DFT results

V8Zn (I4/mmm), neutral V vacancy (next to 12 V and 2 Zn), 27-atom cell by DFT-r2SCAN => mean outward NN displacement Δr around the defect -0.026 Å, maximum change in position of a host atom 0.174 Å
Ag$_{2}$AuPd$_{5}$ (Pbam), neutral Au antisite on the Pd site (Au$_{Pd}$) (site 1 of 3), periodic cell with 32 atoms by DFT-r2SCAN => mean outward NN displacement Δr around the defect 0.015 Å, maximum change in position of a host atom 0.020 Å